| Crystal | Case | Method | Remark | Result |
|---|---|---|---|---|
| thermal ALD of RuSi on Ru/Si-terminated CsCl-type RuSi(110) from Ru(acac)3, then SiH2I2 | doses: 10 Pa for 2 s then 100 Pa for 10 s, with 5 s purges, acac: acetylacetonate | a mean-field microkinetic model on optB88-vdW//rev-vdW-DF2 (worse than guessing on published processes) | this model missed its lab check; the model has no sink for the precursor's carbon, so any that stays limits growth; saturation is unsure, as dense layers rebuild the surface; no growth of RuSi, with solid SiO2 favoured; that may be false, as this functional puts deposition too far uphill; not yet steady | net Ru growth per cycle (300 °C) 0.00 atoms/nm²; net Si growth per cycle (300 °C) 0.00 atoms/nm²; net Ru growth per cycle (400 °C) 0.00 atoms/nm²; net Si growth per cycle (400 °C) 0.00 atoms/nm² |
| thermal ALD of Ru on Ru(10-15) from alternating pulses of (EtCp)2Ru and NH3 | doses: 10 Pa for 2 s then 100 Pa for 10 s, with 5 s purges | a mean-field microkinetic model on rev-vdW-DF2 (worse than guessing on published processes) | this model missed its lab check; every site acts as a step edge in the model; the precursor already loosens a ligand as it lands; the model has no sink for the precursor's carbon, so any that stays limits growth; no growth of Ru, with solid C favoured; that may be false, as this functional puts deposition too far uphill | net Ru growth per cycle (200 °C) 0.00 atoms/nm²; net Ru growth per cycle (300 °C) 0.00 atoms/nm²; net Ru growth per cycle (400 °C) 0.0090 atoms/nm² |